Computed values

CoMo4Ta5 [P4/mmm, tetragonal], (105)-oriented surface; r²SCAN; electron work function: 4.6 eV
Hg3BeS4 [Pmn21]; r2SCAN+rVV10; modulus of rigidity: 21 GPa; Young's modulus of elasticity: 58 GPa